Formula; System; Theory; Remark; Lowest removal energy found among the sites, with any ligands supplied by the surface [eV]
Ge(100)-(2×1), with one H on each dimer atom, after replacing 3.1 H per nm² by F; removal of one surface atom as GeF(g), 1.28 nm² cell; rev-vdW-DF2//r2SCAN+rVV10; "not checked against measurements; an upper bound"; 4.19
HCl/Si(111)-(2×2) (adatoms plus rest atoms) at 7.8 HCl nm⁻², from the clean surface; removal of one surface atom as SiCl4(g), A = 1.53 nm² per surface cell; r2SCAN+rVV10; "not checked against measurements; a rebuilt layer, which a real surface needn't reach; an upper bound"; 1.40